Relaxed structures from a DFT study of these cases:
- an As dangling bond (backed by one As, one Ga and one In) with O in place of the As near the interface of Al2O3 on As-terminated In0.5Ga0.5As(001)
- an As dangling bond (backed by one As, one Ga and one In) near the interface of Al2O3 on As-terminated In0.5Ga0.5As(001)

They can include metastable forms and reference structures, such as a clean host or a free molecule. Learned potentials proposed many of the starting structures, and made any amorphous part.

A periodic cell (Al58As55Ga24H3In24O82, charge +2), relaxed in r2SCAN:
246
Lattice="11.849 0 0 0 11.7451 0 -0.5169 -0.4714 31.2563" pbc="T T T"
As 7.957 2.134 0.215
As 4.088 4.776 0.181
As 0.558 6.558 0.193
As 8.499 7.801 0.174
As 0.924 0.716 0.264
As 10.609 4.819 0.288
H 5.177 5.823 0.371
O 9.665 9.105 0.509
As 3.839 9.465 0.984
In 6.403 9.081 1.121
In 0.022 2.861 1.501
In 5.624 3.044 1.617
In 11.418 8.624 1.6
Ga 2.406 5.842 1.67
Ga 9.026 5.894 1.831
Ga 2.538 11.609 1.846
Ga 8.47 0.455 1.987
As 3.825 7.599 2.732
As 4.1 1.417 3.04
As 7.315 4.511 3.023
As 10.139 1.695 3.181
As 1.414 4.271 3.233
As 1.096 10.168 3.181
As 7.427 10.341 3.153
As 10.104 7.338 3.444
In 5.742 6.022 4.49
In 5.667 -0.007 4.607
Ga 2.841 2.905 4.643
Ga 8.62 3.032 4.641
Ga 2.581 8.802 4.583
In 11.541 0.057 4.679
In 11.695 5.747 4.741
Ga 8.751 8.874 4.752
As 7.286 1.477 6.049
As 4.175 4.486 5.997
As 4.047 10.238 6.022
As 1.425 1.454 6.076
As 1.407 7.297 6.132
As 7.261 7.431 6.085
As 9.995 4.386 6.165
As 10.048 10.326 6.206
Ga 2.757 -0.025 7.567
Ga 8.633 0.034 7.604
In 11.649 2.89 7.591
In 5.73 2.976 7.553
Ga 2.78 5.848 7.571
Ga 8.626 5.897 7.585
In 5.644 8.842 7.603
In 11.661 8.787 7.625
As 10.04 1.437 9.047
As 4.131 1.464 9.007
As 1.398 4.394 9.018
As 4.114 7.292 9.043
As 10.008 7.335 9.05
As 7.284 10.296 9.045
As 7.299 4.42 9.059
As 1.417 10.263 9.061
In 11.636 -0.035 10.541
Ga 2.755 2.914 10.495
Ga 8.695 2.928 10.498
In 11.597 5.816 10.516
Ga 2.75 8.735 10.524
Ga 8.652 8.82 10.54
In 5.721 0.011 10.562
In 5.673 5.843 10.575
As 4.168 10.164 11.948
As 1.374 1.484 11.958
As 7.347 1.507 11.992
As 4.102 4.325 12.031
As 10.058 4.306 12.012
As 1.343 7.274 11.969
As 7.29 7.321 11.989
As 10.056 10.25 12.018
Ga 2.772 -0.068 13.282
Ga 8.639 5.793 13.395
Ga 8.735 0.06 13.464
Ga 2.646 5.758 13.458
In -0.216 8.731 13.507
In -0.189 2.878 13.581
In 5.77 2.921 13.554
In 5.728 8.737 13.574
As 4.122 1.311 14.776
As 1.421 10.324 14.795
As 3.995 7.191 14.9
As 9.957 7.199 14.872
As 7.396 10.341 14.876
As 7.309 4.486 15.045
As 10.114 1.407 15.113
As 1.372 4.326 15.116
Ga 8.762 8.84 16.309
Ga 2.836 8.918 16.262
In 5.601 -0.149 16.368
Ga 2.768 2.596 16.395
Ga 8.688 2.978 16.459
In 11.506 5.83 16.497
In -0.102 -0.172 16.597
In 5.49 5.78 16.558
As 0.746 8.029 17.481
As 6.579 8.002 17.518
H 8.418 0.354 17.7
As 7.314 1.396 17.75
As 4.545 3.571 17.739
As 2.112 0.644 17.768
As 10.632 9.523 17.91
As 4.669 9.638 17.865
As 9.999 4.497 18.253
H 1.086 7.76 18.934
Al 3 3.926 19.46
O 9.564 -0.276 19.75
O 1.395 4.627 19.799
O 6.863 5.859 19.839
Al -0.174 3.707 19.892
Al 6.901 7.796 19.921
O -0.013 1.916 19.994
Al 8.622 5.666 19.981
Al 1.571 1.018 20.093
Al 7.454 1.706 20.184
O 6.915 9.56 20.224
O 4.467 0.293 20.344
O 8.769 7.442 20.394
Al 10.385 1.005 20.502
O 9.123 2.293 20.534
Al 8.302 10.623 20.53
O 3.809 5.108 20.61
Al 5.589 10.764 20.624
O 2.744 2.466 20.686
O 6.077 2.744 20.723
Al 4.487 1.901 20.8
O 7.09 0.128 20.934
Al 5.464 5.694 20.901
Al 2.117 5.782 21.102
O 5.436 7.459 21.118
O 1.157 -0.176 21.286
O 2.611 7.457 21.477
O 11.14 3.814 21.627
O 8.724 4.902 21.611
O 0.373 6.326 21.687
Al 9.842 8.194 21.654
O -0.304 8.839 21.862
O 9.124 9.82 21.883
Al 9.332 3.274 22.031
O 4.72 9.971 22.041
Al 4.128 8.253 22.053
O 10.497 0.674 22.285
O 6.23 5.068 22.435
Al 0.672 10.344 22.374
O 4.413 2.569 22.537
Al 6.173 3.266 22.479
Al 1.056 7.793 22.462
O 1.986 4.697 22.559
O 7.792 2.498 22.663
Al 2.706 3.12 22.743
Al 0.185 4.912 22.696
Al 7.914 5.834 22.934
O 9.271 7.103 22.975
O 1.932 9.337 23.087
Al 9.759 10.812 23.197
O 1.244 2.333 23.326
Al 11.411 1.773 23.352
Al 4.8 10.896 23.598
O 10.101 2.933 23.698
O 5.904 0.66 23.757
O 4.088 7.652 23.77
O 11.421 10.663 23.827
O 8.485 -0.052 24.012
Al 7.487 1.404 24.014
O 3.541 0.413 24.157
O 1.168 7.284 24.201
O 6.108 3.07 24.341
O 7.095 6.995 24.266
Al 4.641 1.847 24.439
O 8.303 4.789 24.409
O -0.397 5.09 24.395
O 6.135 9.923 24.403
O 3.226 3.191 24.642
Al 8.83 7.649 24.61
Al 2.569 8.505 24.619
O 9.072 9.368 24.56
Al 5.399 7.123 24.817
Al 9.945 4.221 24.928
O 3.781 9.88 24.909
O -0.035 1.304 25.03
Al 7.727 10.377 24.959
Al 6.661 4.552 25.119
Al 1.54 2.277 25.225
O 5.099 5.416 25.295
Al 0.745 6.061 25.43
Al -0.115 11.355 25.414
Al 3.021 11.341 25.712
O 7.942 1.581 25.807
Al 3.576 4.529 25.803
O 9.682 6.897 25.897
O 2.428 5.801 25.978
Al 5.334 9.779 26.026
O 1.36 10.615 25.978
O 2.463 1.184 26.321
O 4.976 1.789 26.27
O 1.008 3.532 26.296
O 5.36 8.023 26.376
O 2.256 8.325 26.407
O 9.861 3.376 26.475
O 10.382 -0.042 26.558
Al 9.572 1.583 26.605
O 7.13 10.226 26.616
Al 6.584 2.214 26.747
O 6.796 3.989 26.766
O 4.366 10.934 27.008
O 0.283 6.588 27.142
Al 10.366 7.629 27.316
O 3.594 3.723 27.428
O 11.197 9.196 27.35
Al 1.183 9.442 27.42
Al 3.557 1.906 27.527
Al 2.226 6.862 27.521
Al 1.135 3.49 28.021
Al 5.237 7.514 28.087
O 8.565 8.33 28.139
Al 10.725 10.782 28.074
Al 7.791 9.907 28.234
Al 9.718 3.612 28.326
O 3.895 6.398 28.254
O 9.418 1.825 28.396
O 6.925 1.855 28.413
Al 6.76 4.74 28.354
O 6.631 6.497 28.483
O 0.592 11.014 28.468
O 1.933 2.005 28.684
O -0.463 4.032 28.651
O 1.779 5.133 28.668
O 8.459 4.795 28.752
O 10.265 6.649 28.798
O 1.842 8.317 28.774
O 9.121 10.987 28.794
Al 4.793 11.064 28.75
O 4.478 1.191 28.928
Al 3.646 4.75 28.944
Al -0.02 5.764 28.934
Al 8.459 6.744 29.03
O 4.736 8.975 28.965
O 6.607 10.985 29.08
Al 8.064 0.692 29.22
O 5.451 3.969 29.237
Al 1.662 0.352 29.452
O 3.08 10.868 29.495
Al 5.704 2.228 29.666
Al 3.105 9.08 29.743

A periodic cell (Al58As55Ga24H3In24O82, charge -1, net moment 1 μB), relaxed in r2SCAN:
246
Lattice="11.849 0 0 0 11.7451 0 -0.5169 -0.4714 31.2563" pbc="T T T"
As 0.928 0.731 0.208
As 7.901 2.133 0.227
As 4.106 4.703 0.188
As 8.299 7.747 0.308
As 10.62 4.755 0.393
H 5.232 5.704 0.41
As 0.597 6.494 0.508
As 3.541 9.33 0.632
O 9.484 9.053 0.728
In 5.913 8.707 1.489
In 11.808 2.728 1.59
Ga 2.608 11.402 1.59
Ga 8.711 11.66 1.622
In 5.693 2.86 1.656
In 11.3 8.581 1.749
Ga 8.935 5.816 1.849
Ga 2.6 5.748 1.879
As 4.069 1.243 3.005
As 10.083 1.405 3.142
As 7.32 4.349 3.126
As 4.186 7.214 3.133
As 1.216 10.031 3.154
As 7.357 10.146 3.16
As 1.438 4.111 3.283
As 10.043 7.173 3.532
Ga 8.666 2.814 4.593
Ga 2.716 8.617 4.577
In 5.688 11.594 4.564
In 11.572 11.59 4.63
Ga 2.838 2.689 4.662
In 5.666 5.714 4.669
In 11.709 5.604 4.758
Ga 8.617 8.703 4.765
As 1.401 1.257 6.108
As 7.297 1.316 6.067
As 1.431 7.162 6.144
As 4.074 10.128 6.062
As 4.149 4.178 6.157
As 10 4.22 6.172
As 7.245 7.194 6.172
As 10.025 10.148 6.184
In 5.75 2.741 7.626
In 11.651 2.741 7.574
Ga 2.769 5.677 7.581
Ga 8.65 5.738 7.604
In 11.648 8.636 7.596
In 5.654 8.687 7.599
Ga 2.754 11.561 7.589
Ga 8.649 11.62 7.58
As 4.123 1.279 9.086
As 10.036 1.3 9.057
As 1.383 4.238 9.053
As 7.308 4.263 9.092
As 4.1 7.155 9.059
As 10.022 7.191 9.083
As 1.397 10.104 9.083
As 7.292 10.152 9.061
In 11.638 -0.159 10.528
Ga 2.758 2.781 10.511
Ga 8.704 2.794 10.506
In 11.604 5.68 10.527
Ga 2.743 8.597 10.531
Ga 8.66 8.693 10.535
In 5.734 -0.154 10.588
In 5.679 5.716 10.558
As 1.364 1.361 11.98
As 7.347 1.386 12.012
As 4.101 4.221 12.046
As 10.055 4.186 12.039
As 1.341 7.145 11.998
As 7.281 7.207 11.997
As 4.156 10.032 11.983
As 10.051 10.147 12.029
Ga 2.773 -0.172 13.294
Ga 8.639 5.694 13.389
Ga 8.744 -0.034 13.468
In 5.776 2.827 13.543
Ga 2.654 5.652 13.472
In -0.212 8.639 13.491
In -0.183 2.773 13.591
In 5.73 8.626 13.584
As 4.122 1.233 14.784
As 1.404 10.235 14.808
As 3.988 7.098 14.926
As 9.948 7.124 14.862
As 7.397 10.259 14.881
As 7.303 4.406 15.049
As 10.109 1.326 15.141
As 1.372 4.23 15.137
Ga 2.835 8.849 16.259
Ga 8.764 8.765 16.302
In 5.613 -0.215 16.364
Ga 2.77 2.507 16.41
Ga 8.683 2.916 16.459
In 11.51 5.775 16.47
In -0.105 -0.245 16.612
In 5.508 5.714 16.569
As 0.736 7.965 17.494
As 6.567 7.969 17.509
H 8.414 0.32 17.742
As 2.104 0.57 17.787
As 7.307 1.358 17.774
As 4.549 3.511 17.753
As 10.62 9.45 17.918
As 4.646 9.593 17.857
As 9.978 4.516 18.247
H 1.055 7.667 18.947
Al 3.009 3.978 19.437
O 9.63 -0.216 19.743
O 1.41 4.696 19.75
O 6.883 5.92 19.825
Al -0.166 3.781 19.863
Al 6.924 7.871 19.902
O 0.004 1.995 19.968
Al 8.638 5.732 19.972
Al 1.576 1.085 20.078
Al 7.478 1.769 20.2
O 6.954 9.648 20.175
O 4.55 0.383 20.315
O 8.78 7.51 20.398
Al 10.416 1.079 20.509
O 9.145 2.36 20.53
Al 8.355 10.693 20.512
O 2.751 2.517 20.624
O 3.827 5.193 20.551
Al 5.656 10.859 20.645
O 6.111 2.821 20.71
Al 4.504 1.999 20.753
Al 5.48 5.778 20.877
O 7.157 0.192 20.969
Al 2.138 5.873 21.037
O 5.463 7.547 21.085
O 1.148 -0.084 21.288
O 2.648 7.551 21.403
O 11.151 3.906 21.589
O 8.747 4.986 21.604
O 0.397 6.425 21.597
Al 9.86 8.269 21.655
O -0.292 8.928 21.841
O 9.142 9.893 21.879
Al 9.349 3.354 22.025
Al 4.155 8.353 22.012
O 4.762 10.067 22.027
O 10.512 0.765 22.287
O 6.246 5.159 22.403
Al 1.097 7.89 22.383
Al 0.664 10.438 22.379
O 4.414 2.693 22.488
Al 6.187 3.357 22.463
O 1.995 4.796 22.498
Al 0.192 5.024 22.631
O 7.808 2.583 22.652
Al 2.722 3.237 22.772
Al 7.934 5.926 22.922
O 9.3 7.19 22.985
O 1.956 9.435 23.026
Al 9.744 10.863 23.23
O 1.247 2.451 23.313
Al 11.421 1.864 23.353
Al 4.816 11.007 23.594
O 5.905 0.783 23.737
O 10.118 3.031 23.682
O 4.117 7.747 23.714
O 11.42 10.749 23.829
O 8.489 0.047 24.022
Al 7.491 1.506 24.019
O 3.552 0.541 24.122
O 1.246 7.338 24.08
O 7.102 7.091 24.219
O 6.119 3.186 24.308
O -0.396 5.205 24.317
Al 4.65 1.97 24.441
O 8.324 4.881 24.384
O 6.16 10.052 24.392
O 9.073 9.463 24.526
O 3.235 3.324 24.616
Al 8.824 7.74 24.623
Al 2.598 8.601 24.566
Al 5.406 7.21 24.784
Al 9.971 4.322 24.919
O 3.79 9.993 24.855
O -0.018 1.407 25.022
Al 7.744 10.476 24.991
Al 6.69 4.653 25.11
Al 1.532 2.402 25.222
O 5.125 5.506 25.263
Al 0.823 6.128 25.314
Al -0.127 -0.279 25.421
Al 3.04 -0.275 25.679
O 7.907 1.693 25.808
Al 3.61 4.641 25.812
O 2.48 5.921 25.926
O 1.375 10.755 25.928
O 9.589 6.986 25.953
Al 5.347 9.871 26.013
O 0.983 3.698 26.239
O 2.476 1.322 26.288
O 4.953 2.005 26.259
O 5.352 8.109 26.315
O 2.259 8.456 26.321
O 10.319 0.053 26.5
O 9.87 3.474 26.463
Al 9.531 1.686 26.624
O 7.144 10.258 26.623
Al 6.568 2.358 26.771
O 6.833 4.124 26.756
O 0.307 6.751 26.887
O 4.441 11.143 26.881
Al 10.589 7.575 27.255
O 11.162 9.274 27.263
Al 1.156 9.572 27.344
O 3.507 3.877 27.449
Al 3.514 2.057 27.549
Al 2.152 6.995 27.48
Al 1.124 3.68 27.977
Al 10.639 10.837 28.023
Al 5.222 7.638 28.054
O 3.852 6.542 28.232
Al 9.71 3.717 28.343
Al 7.73 10.017 28.297
O 9.392 1.943 28.391
O 6.912 2.026 28.42
Al 6.78 4.89 28.352
O 8.477 8.47 28.364
O 0.49 11.15 28.362
O 6.61 6.623 28.46
O 1.869 2.151 28.617
O -0.471 4.111 28.69
O 1.691 5.333 28.683
O 1.789 8.466 28.661
Al 4.772 11.247 28.655
O 8.487 4.94 28.754
O 10.383 6.762 28.837
O 4.716 9.18 28.768
O 9.07 11.125 28.764
O 4.478 1.366 28.903
Al 3.643 4.912 28.979
O 6.564 11.173 29.024
Al 8.496 6.883 29.135
Al 7.996 0.812 29.239
O 5.433 4.135 29.189
O 2.995 11.059 29.182
Al 1.569 0.479 29.355
Al -0.063 5.736 29.37
Al 3.077 9.294 29.589
Al 5.697 2.4 29.71

A periodic cell (Al58As55Ga24H3In24O82, charge -2), relaxed in r2SCAN:
246
Lattice="11.849 0 0 0 11.7451 0 -0.5169 -0.4714 31.2563" pbc="T T T"
As 7.892 2.523 0.084
As 0.96 0.699 0.225
As 4.145 4.616 0.156
As 8.294 7.678 0.343
As 10.602 4.653 0.386
H 5.271 5.607 0.422
As 0.601 6.377 0.528
As 3.58 9.288 0.613
O 9.545 8.968 0.826
Ga 8.883 10.96 1.072
In 5.9 8.664 1.614
Ga 2.627 11.338 1.594
In 11.712 2.604 1.67
In 5.823 2.663 1.68
Ga 2.627 5.62 1.85
Ga 8.941 5.715 1.86
In 11.4 8.427 1.855
As 4.102 1.153 3.034
As 9.925 1.193 3.022
As 4.161 7.119 3.143
As 7.324 4.277 3.173
As 1.237 9.992 3.194
As 7.437 10.067 3.199
As 1.438 4.009 3.272
As 10.036 7.061 3.573
Ga 8.724 2.692 4.551
Ga 2.723 8.548 4.594
In 5.737 11.483 4.567
In 11.51 11.584 4.581
Ga 2.845 2.605 4.664
In 5.67 5.643 4.683
In 11.729 5.499 4.77
Ga 8.585 8.6 4.796
As 1.397 1.169 6.103
As 7.314 1.245 6.074
As 4.091 10.055 6.078
As 4.146 4.107 6.168
As 10.009 4.124 6.181
As 1.431 7.088 6.156
As 7.246 7.094 6.221
As 10.035 10.073 6.175
In 5.762 2.667 7.618
In 11.669 2.665 7.574
Ga 2.774 5.61 7.588
Ga 8.665 5.643 7.618
In 5.664 8.618 7.614
In 11.649 8.575 7.591
Ga 2.755 11.489 7.584
Ga 8.662 11.545 7.571
As 4.124 1.218 9.089
As 10.044 1.233 9.064
As 1.387 4.173 9.065
As 7.312 4.185 9.11
As 4.101 7.093 9.075
As 10.027 7.127 9.091
As 1.402 10.035 9.092
As 7.301 10.091 9.073
Ga 2.766 2.723 10.514
Ga 8.713 2.726 10.512
In 11.612 5.623 10.529
Ga 2.748 8.539 10.54
Ga 8.668 8.632 10.537
In 11.647 11.527 10.528
In 5.688 5.655 10.559
In 5.74 11.537 10.585
As 1.368 1.309 11.988
As 7.349 1.331 12.023
As 10.058 4.134 12.048
As 1.343 7.09 12.012
As 7.282 7.155 12.005
As 4.158 9.985 11.994
As 10.054 10.098 12.036
As 4.103 4.171 12.056
Ga 2.778 11.531 13.303
Ga 8.643 5.648 13.39
Ga 8.751 -0.081 13.471
In 5.781 2.783 13.544
Ga 2.66 5.602 13.482
In -0.207 8.597 13.49
In -0.177 2.727 13.594
In 5.735 8.582 13.587
As 4.123 1.199 14.796
As 1.401 10.198 14.816
As 3.988 7.058 14.937
As 9.946 7.09 14.862
As 7.4 10.223 14.888
As 1.373 4.187 15.15
As 7.301 4.369 15.054
As 10.11 1.29 15.151
Ga 8.768 8.733 16.304
Ga 2.836 8.816 16.259
In 5.619 -0.245 16.367
Ga 2.769 2.468 16.424
Ga 8.682 2.886 16.46
In 11.511 5.749 16.464
In 5.518 5.686 16.579
In -0.104 11.469 16.621
As 0.735 7.936 17.501
As 6.562 7.956 17.512
H 8.408 0.302 17.764
As 2.1 0.54 17.808
As 7.303 1.341 17.787
As 4.54 3.49 17.774
As 10.619 9.42 17.925
As 4.633 9.571 17.857
As 9.962 4.525 18.248
H 1.047 7.63 18.953
Al 2.998 4.013 19.435
O 9.642 -0.196 19.745
O 1.401 4.733 19.74
O 6.876 5.954 19.829
Al -0.173 3.813 19.858
Al 6.918 7.908 19.903
O 0.003 2.027 19.966
Al 8.631 5.764 19.964
Al 1.57 1.113 20.083
Al 7.483 1.797 20.209
O 6.952 9.688 20.169
O 4.568 0.423 20.311
O 8.773 7.541 20.4
Al 10.421 1.104 20.512
O 9.151 2.386 20.529
O 3.819 5.239 20.536
Al 8.361 10.723 20.514
O 2.74 2.55 20.617
Al 4.506 2.047 20.722
O 6.121 2.858 20.701
Al 5.668 10.904 20.667
Al 5.472 5.82 20.877
O 7.172 0.223 20.989
Al 2.128 5.919 21.025
O 5.458 7.589 21.088
O 1.141 -0.047 21.3
O 2.643 7.595 21.398
O 11.146 3.95 21.579
O 8.747 5.022 21.594
O 0.39 6.47 21.59
Al 9.857 8.3 21.656
O -0.299 8.967 21.847
O 9.135 9.919 21.884
Al 9.35 3.391 22.019
Al 4.148 8.399 22.014
O 4.766 10.11 22.037
O 10.513 0.789 22.287
O 6.245 5.199 22.396
Al 1.094 7.932 22.384
Al 0.649 10.479 22.393
O 4.409 2.744 22.464
Al 6.184 3.395 22.454
O 1.991 4.841 22.481
O 7.807 2.62 22.639
Al 0.188 5.065 22.624
Al 2.716 3.28 22.755
Al 7.938 5.963 22.911
O 9.289 7.232 22.99
O 1.949 9.477 23.027
Al 9.73 10.876 23.249
Al 11.421 1.893 23.346
O 1.236 2.502 23.293
Al 4.812 11.056 23.607
O 5.898 0.838 23.724
O 10.12 3.061 23.671
O 4.108 7.797 23.712
O 11.407 10.777 23.846
O 8.478 0.075 24.021
Al 7.493 1.539 24.003
O 3.547 0.592 24.116
O 1.24 7.377 24.075
O 7.088 7.107 24.228
O 6.113 3.244 24.292
O 11.439 5.25 24.304
Al 4.64 2.028 24.428
O 8.335 4.919 24.363
O 6.154 10.113 24.415
O 9.053 9.497 24.532
O 3.22 3.378 24.594
Al 8.808 7.773 24.635
Al 2.588 8.649 24.572
Al 5.388 7.252 24.788
Al 9.971 4.345 24.915
O 3.781 10.044 24.86
O -0.004 1.442 25.007
Al 7.737 10.521 25.021
Al 6.687 4.722 25.08
Al 1.524 2.457 25.209
O 5.106 5.548 25.255
Al 0.817 6.162 25.312
Al -0.135 -0.232 25.433
Al 3.033 -0.217 25.679
O 7.904 1.749 25.776
Al 3.593 4.685 25.807
O 2.478 5.979 25.916
O 1.374 10.807 25.927
O 9.564 7.048 25.98
Al 5.335 9.922 26.035
O 4.929 2.097 26.238
O 0.969 3.765 26.211
O 2.468 1.382 26.276
O 5.341 8.156 26.308
O 2.249 8.51 26.322
O 10.307 0.114 26.499
O 9.868 3.515 26.462
Al 9.502 1.74 26.646
Al 6.558 2.433 26.72
O 6.86 4.196 26.719
O 7.134 10.293 26.65
O 0.298 6.81 26.868
O 4.439 11.219 26.877
Al 10.592 7.63 27.265
O 11.153 9.336 27.264
O 3.435 3.93 27.444
Al 1.149 9.633 27.352
Al 2.143 7.05 27.483
Al 3.493 2.114 27.55
Al 1.14 3.747 27.957
Al 10.626 10.9 28.031
Al 5.219 7.692 28.051
O 3.847 6.6 28.221
O 6.891 2.044 28.34
Al 6.798 4.975 28.309
Al 7.716 10.078 28.337
O 9.384 2.006 28.403
Al 9.714 3.768 28.366
O 6.624 6.704 28.444
O 8.489 8.543 28.431
O 0.484 11.213 28.352
O 1.844 2.196 28.607
Al 4.768 -0.407 28.66
O -0.461 4.17 28.671
O 8.5 5.017 28.731
O 1.681 5.417 28.672
O 1.789 8.529 28.662
O 4.718 9.24 28.74
O 9.053 11.202 28.756
O 4.472 1.448 28.894
O 10.405 6.827 28.855
Al 3.643 4.973 28.981
O 5.413 4.237 29.082
O 6.545 11.231 29.056
Al 8.514 6.938 29.164
O 2.999 11.116 29.187
Al 7.957 0.882 29.271
Al 1.562 0.527 29.37
Al -0.056 5.78 29.384
Al 3.094 9.347 29.588
Al 5.712 2.529 29.653

A periodic cell (Al58As55Ga24H3In24O82), relaxed in r2SCAN:
246
Lattice="11.849 0 0 0 11.7451 0 -0.5169 -0.4714 31.2563" pbc="T T T"
As 0.915 0.733 0.202
As 4.108 4.737 0.203
As 7.953 2.111 0.259
As 8.312 7.745 0.304
As 10.64 4.803 0.398
H 5.233 5.744 0.4
As 0.62 6.528 0.49
As 3.514 9.334 0.639
O 9.486 9.047 0.704
In 5.909 8.709 1.41
In 0.015 2.779 1.538
Ga 2.603 11.423 1.587
In 5.636 2.953 1.694
In 11.301 8.602 1.729
Ga 2.604 5.788 1.9
Ga 8.947 5.842 1.866
Ga 8.425 0.284 1.961
As 4.06 1.269 3.002
As 7.33 4.38 3.138
As 4.208 7.247 3.134
As 1.216 10.047 3.146
As 7.327 10.173 3.122
As 10.149 1.488 3.177
As 1.442 4.142 3.289
As 10.056 7.21 3.53
Ga 8.659 2.86 4.633
Ga 2.721 8.637 4.575
In 5.669 11.637 4.583
Ga 2.84 2.719 4.671
In 5.669 5.747 4.685
In 11.594 11.586 4.653
In 11.715 5.638 4.767
Ga 8.659 8.748 4.772
As 1.407 1.285 6.109
As 7.299 1.339 6.075
As 1.444 7.187 6.146
As 4.08 10.141 6.061
As 4.157 4.2 6.16
As 10.014 4.25 6.178
As 7.255 7.243 6.156
As 10.033 10.18 6.204
Ga 8.649 -0.099 7.603
In 5.751 2.767 7.642
In 11.657 2.761 7.592
Ga 2.776 5.697 7.589
Ga 8.652 5.772 7.604
In 5.661 8.709 7.615
In 11.661 8.651 7.61
Ga 2.762 11.583 7.593
As 4.13 1.294 9.089
As 10.042 1.32 9.064
As 1.391 4.26 9.056
As 7.316 4.291 9.089
As 4.108 7.171 9.06
As 10.03 7.208 9.083
As 1.408 10.125 9.082
As 7.297 10.172 9.069
In 11.646 -0.144 10.538
Ga 2.763 2.796 10.518
Ga 8.709 2.817 10.513
In 11.609 5.696 10.539
Ga 2.751 8.613 10.536
Ga 8.667 8.706 10.545
In 5.738 -0.138 10.603
In 5.685 5.733 10.57
As 1.373 1.374 11.983
As 7.354 1.402 12.013
As 4.109 4.231 12.047
As 10.062 4.199 12.043
As 1.348 7.162 11.998
As 7.29 7.22 12.002
As 4.164 10.041 11.987
As 10.06 10.156 12.031
Ga 2.779 -0.164 13.299
Ga 8.645 5.704 13.399
Ga 8.749 -0.026 13.473
Ga 2.66 5.662 13.476
In -0.205 8.647 13.502
In -0.177 2.782 13.598
In 5.782 2.836 13.553
In 5.737 8.634 13.594
As 4.128 1.237 14.785
As 1.414 10.242 14.812
As 3.996 7.103 14.928
As 9.957 7.129 14.869
As 7.403 10.266 14.884
As 10.117 1.33 15.141
As 1.379 4.24 15.137
As 7.31 4.412 15.053
Ga 8.771 8.772 16.309
Ga 2.841 8.851 16.267
In 5.616 -0.212 16.37
Ga 2.776 2.515 16.41
Ga 8.69 2.918 16.464
In 11.516 5.776 16.481
In -0.098 -0.241 16.617
In 5.51 5.714 16.576
As 0.745 7.967 17.497
As 6.577 7.964 17.512
H 8.42 0.314 17.735
As 2.115 0.575 17.786
As 7.314 1.353 17.77
As 4.557 3.507 17.752
As 10.629 9.454 17.922
As 4.658 9.59 17.862
As 9.987 4.5 18.248
H 1.069 7.674 18.95
Al 3.015 3.95 19.444
O 9.621 -0.24 19.747
O 1.414 4.665 19.756
O 6.887 5.894 19.826
Al -0.161 3.751 19.865
Al 6.927 7.844 19.907
O 0.005 1.965 19.972
Al 8.641 5.707 19.978
Al 1.579 1.058 20.085
Al 7.475 1.744 20.198
O 6.952 9.619 20.184
O 4.537 0.352 20.322
O 8.782 7.484 20.402
Al 10.413 1.054 20.508
O 9.142 2.336 20.529
Al 8.348 10.668 20.519
O 3.831 5.161 20.564
Al 5.647 10.826 20.639
O 2.755 2.495 20.65
O 6.108 2.794 20.716
Al 4.507 1.964 20.772
Al 5.485 5.747 20.88
O 7.146 0.167 20.963
Al 2.142 5.84 21.047
O 5.466 7.516 21.088
O 1.152 -0.116 21.29
O 2.65 7.518 21.415
O 11.152 3.872 21.593
O 8.748 4.959 21.61
O 0.399 6.394 21.602
Al 9.86 8.244 21.661
O -0.29 8.897 21.851
O 9.142 9.87 21.885
Al 9.347 3.326 22.025
Al 4.16 8.318 22.017
O 4.76 10.034 22.029
O 10.508 0.742 22.288
O 6.248 5.13 22.41
Al 1.097 7.856 22.393
Al 0.669 10.406 22.38
O 4.422 2.655 22.505
Al 6.19 3.329 22.47
O 1.992 4.758 22.506
Al 0.191 4.994 22.632
O 7.808 2.553 22.657
Al 2.722 3.195 22.759
Al 7.933 5.9 22.928
O 9.306 7.16 22.989
O 1.954 9.4 23.039
Al 9.75 10.849 23.226
O 1.252 2.406 23.323
Al 11.419 1.838 23.356
Al 4.82 10.973 23.593
O 10.115 3.004 23.685
O 4.124 7.714 23.722
O 5.91 0.745 23.751
O 11.426 10.733 23.828
O 8.495 0.024 24.031
Al 7.49 1.48 24.028
O 3.555 0.507 24.125
O 1.254 7.295 24.09
O 7.109 7.07 24.223
O 6.126 3.148 24.32
O -0.391 5.169 24.321
Al 4.654 1.935 24.444
O 8.322 4.854 24.395
O 6.164 10.013 24.392
O 9.08 9.437 24.537
O 3.239 3.291 24.623
Al 8.831 7.715 24.624
Al 2.604 8.563 24.566
Al 5.417 7.181 24.789
Al 9.971 4.298 24.915
O 3.793 9.96 24.859
O -0.035 1.395 25.039
Al 7.746 10.448 24.989
Al 6.696 4.612 25.126
Al 1.535 2.378 25.221
O 5.139 5.476 25.274
Al 0.84 6.074 25.319
Al -0.124 -0.3 25.418
Al 3.04 -0.309 25.677
O 7.911 1.658 25.826
Al 3.625 4.608 25.81
O 2.5 5.892 25.937
O 1.373 10.729 25.936
O 9.594 6.949 25.952
Al 5.347 9.841 26.008
O 0.996 3.681 26.242
O 2.475 1.291 26.288
O 4.962 1.959 26.272
O 5.359 8.08 26.326
O 2.261 8.429 26.324
O 10.323 0.012 26.505
O 9.874 3.446 26.46
Al 9.548 1.652 26.611
O 7.139 10.248 26.625
Al 6.574 2.314 26.793
O 6.83 4.081 26.775
O 0.322 6.697 26.9
O 4.437 11.104 26.888
Al 10.609 7.531 27.24
O 11.166 9.231 27.265
Al 1.157 9.54 27.342
Al 3.518 2.024 27.54
O 3.535 3.845 27.452
Al 2.167 6.971 27.474
Al 1.119 3.645 27.98
Al 10.64 10.792 28.018
Al 5.23 7.609 28.061
O 3.855 6.517 28.248
Al 9.71 3.691 28.318
Al 7.721 9.997 28.296
O 9.395 1.913 28.383
Al 6.776 4.843 28.37
O 8.438 8.444 28.374
O 0.487 11.108 28.374
O 6.917 2.006 28.462
O 6.604 6.576 28.477
O 1.871 2.121 28.617
O -0.475 4.084 28.691
O 1.703 5.28 28.698
O 1.789 8.429 28.662
Al 4.77 11.201 28.656
O 8.485 4.899 28.768
O 10.372 6.734 28.826
O 4.721 9.15 28.787
O 9.076 11.088 28.771
O 4.467 1.325 28.909
Al 3.633 4.883 28.973
O 6.567 11.158 29.038
Al 8.488 6.852 29.12
Al 8.025 0.782 29.232
O 5.438 4.088 29.23
O 2.991 11.027 29.187
Al 1.567 0.447 29.345
Al -0.061 5.716 29.35
Al 3.07 9.263 29.588
Al 5.67 2.348 29.714
